Calculated properties

DFT (r2SCAN) predicts that the triclinic Al$_3$TaO$_7$ (011) surface (P$\bar{1}$) has an ionization potential (IP) of 7.86 eV.